Simulation summary

When orthorhombic Ba$_{2}$Sm$_{2}$Fe$_{4}$O$_{11}$ [No. 65] is calculated with r²SCAN+U, the b-axis electron effective mass is 1.8 m0, the a-axis electron effective mass is 2.7 m0 and the effective mass of electrons along the crystallographic c axis is 3.4 m0.

We ran r²SCAN on tetragonal V$_{5}$GeB$_{2}$ [No. 140] and found that its ω$_{p}$ is 2.98 eV, its root-mean-square Fermi velocity is 2.98 ×10⁵ m/s, its ρ$_{0}$ × λ is 17.1 ×10⁻¹⁶ Ω m², its lowest plasma frequency ω$_{p}$ is 2.90 eV, its ħω_p (max) is 3.14 eV and its ρλ along the most favorable axis is 16.1 ×10⁻¹⁶ Ω m².

We ran r²SCAN+rVV10 on the Mössbauer signal from 121Sb nuclei in orthorhombic Ba$_{3}$Sb [No. 62] and found that its Sb IS vs. InSb is 1.04 mm/s, its signed quadrupole coupling constant (QCC) of Sb is 2.82 mm/s, its V$_{zz}$ at the Sb nucleus is -6.44 ×10²¹ V/m² and its Sb-site field-gradient asymmetry parameter is 0.82.

We ran r²SCAN+U on alpha-FeMoO4 [C2/m] and found that its largest local spin moment inside an integration sphere is 3.45 μ_B.

When orthorhombic CaLaAgS$_{3}$ [No. 62] is calculated with HSE, the calculated direct band gap is 2.67 eV and the calculated energy gap including spin-orbit interaction is 2.63 eV.

When Y6Pd2Ag [Immm] is calculated with r²SCAN, the volume is 26 A^3/atom.

We ran r²SCAN on tetragonal SmCoAsO [No. 129] and found that its CIELAB lightness L* is 66, its a* is 2, its b* (CIELAB color) is 5 and its C*$_{ab}$ is 5.

When Ca5Ag2In [I4/mcm] is calculated with r²SCAN, the N(E$_{F}$) is 0.57 per eV per atom.

We ran r²SCAN+U on MnSnTeO6 [P321] and found that its average volume of manganese atoms by Bader partitioning is 10.2 Å3, its average volume of tin atoms by Bader partitioning is 10.1 Å3, its average volume of tellurium atoms by Bader partitioning is 8.4 Å3 and its average volume of oxygen atoms by Bader partitioning is 13.2 Å3.

When monoclinic K$_{2}$Ni(CO$_{3}$)$_{2}$·4H$_{2}$O [No. 14] is calculated with r²SCAN+U+rVV10, the conduction-band effective mass at 7° from the a axis is 19 m0.

We ran r²SCAN on CaMgIn4S8 [R3m] and found that its hole effective mass in the ab plane is 1.9 m0 and its effective hole mass along the crystallographic c axis is 2.1 m0.

We ran r²SCAN+rVV10 on rhombohedral Cs$_{2}$K$_{2}$CdAs$_{2}$ [No. 166] and found that its m$_{e}$* is 0.30 m0.

When tetragonal Ca$_{2}$AuAl$_{7}$ [No. 115] is calculated with r²SCAN, the avg. Im ε$_{inter}$ for λ from 800 to 2500 nm is 33.

When monoclinic Sr$_{2}$InIO$_{6}$ [No. 12] is calculated with r²SCAN, the V$_{zz}$ at the Sr nucleus is -5.34 ×10²¹ V/m², the Sr-site field-gradient asymmetry parameter is 0.50, the absolute value of the nuclear quadrupole coupling constant of strontium is 39.4 MHz, the max. NQR freq. (Sr) is 6.43 MHz, the V$_{zz}$ at the In nucleus is -1.56 ×10²¹ V/m² and the In-site field-gradient asymmetry parameter is 0.02.

When tetragonal FeNi$_{2}$Rh$_{5}$ [No. 139] is calculated with r²SCAN, the d(log moment)/d(log volume) is 1.37 and the incompressibility K is 237 GPa.

We ran r²SCAN + SOC on full-Heusler Mn$_{2}$TiSi and found that its total spin magnetisation (μ₀M_spin) is 0.49 T.

When orthorhombic Ca$_{8}$Pd$_{3}$Ag$_{2}$ [No. 65] is calculated with r²SCAN, the R at λ = 450 nm is 59 %, the R at λ = 550 nm is 68 %, the R at λ = 633 nm is 70 % and the R at λ = 650 nm is 70 %.

We ran r²SCAN+rVV10 on triclinic C$_{2}$H$_{5}$Cd$_{2}$N$_{5}$O$_{8}$S$_{2}$ [No. 2] and found that its N–H nearest-neighbor distance is 1.01 Å, its C–N nearest-neighbor distance is 1.32 Å, its O–S nearest-neighbor distance is 1.45 Å and its Cd–N nearest-neighbor distance is 2.19 Å.

We ran r²SCAN+rVV10 on tetragonal LaCuTe$_{2}$ [No. 113] and found that its VB1–VB2 splitting is 0.00 eV.

When orthorhombic Ba$_{2}$PtAs$_{3}$ [No. 69] is calculated with r²SCAN+rVV10, the imaginary part of the interband dielectric function at 0.5 eV is 33, the imaginary part of the interband dielectric function at 0.75 eV is 12, the imaginary part of the interband dielectric function at 1 eV is 8.9, the imaginary part of the interband dielectric function at 1.25 eV is 10, the imaginary part of the interband dielectric function at 1.5 eV is 9.5 and the imaginary part of the interband dielectric function at 2 eV is 14.

When monoclinic C$_{9}$H$_{6}$F$_{3}$N [No. 14] is calculated with r²SCAN+rVV10, the average volume of carbon atoms by Bader partitioning is 9.5 Å3, the average volume of hydrogen atoms by Bader partitioning is 5.9 Å3, the average volume of nitrogen atoms by Bader partitioning is 21.3 Å3 and the average volume of fluorine atoms by Bader partitioning is 14.8 Å3.

When tetragonal FePd$_{15}$Sn$_{4}$ [No. 123] is calculated with r²SCAN, the volume is 16 A^3/atom.

When trigonal BaMnRuO$_{6}$ [No. 149] is calculated with HSE, the calculated band-gap energy is 1.3 eV.

We ran r²SCAN on K5HF4 [C2/m] and found that its E$_{f}$ is -2.4 eV per atom.

We ran r²SCAN on Ti2P [P-62m] and found that its λ$_{dip}$ (reflectance) is 440 nm and its reflectance at the local minimum of the reflection spectrum is 43 %.

We ran r²SCAN on BaAgAuSn2 [I-4m2] and found that its electronic density of states N(E$_{F}$) with SO coupling is 0.35 per eV per atom.

When tetragonal Fe$_{2}$NiCu [No. 99] is calculated with r²SCAN, the Re ε$_{r}$ at 633 nm wavelength is -10 and the imaginary part of the dielectric function at 633 nm is 21.

When hexagonal Ba$_{3}$AsN [No. 194] is calculated with r²SCAN+rVV10 shifted to the HSE06 gap, the refractive index perpendicular to the c axis at 589 nm is 3.58 and the c-axis refractive index at 589 nm is 3.53.

We ran r²SCAN+U on cubic Ba$_{4}$Bi$_{3}$FeO$_{12}$ [No. 229] and found that its average volume of barium atoms by Bader partitioning is 23.2 Å3, its average volume of bismuth atoms by Bader partitioning is 13.2 Å3, its average volume of iron atoms by Bader partitioning is 8.0 Å3 and its average volume of oxygen atoms by Bader partitioning is 14.0 Å3.

When rhombohedral CuAgGa$_{2}$ [No. 160] is calculated with r²SCAN, the Bader partial charge averaged over Cu sites is -0.10 e, the Bader partial charge averaged over Ag sites is -0.14 e and the Bader partial charge averaged over Ga sites is 0.12 e.

When tetragonal TiNi$_{5}$Al$_{2}$ [No. 139] is calculated with r²SCAN, the compression modulus is 192 GPa.

When monoclinic C$_{20}$H$_{12}$CuN$_{2}$O$_{4}$ [No. 15] is calculated with HSE, the magnitude of the largest Cu magnetic moment within atomic spheres is 0.72 μ_B.